Simulation summary

Compound	Space group	System	Method	Binding energy of a single interstitial Ni atom [eV]	V(host + one Ni atom) − V(host) [Å³]	Ni-induced change in net cell magnetic moment (one atom added) [Bohr magnetons]
RbFe2P2	I4/mmm	interstitial Ni	r2SCAN	-1.29	9.2	0.00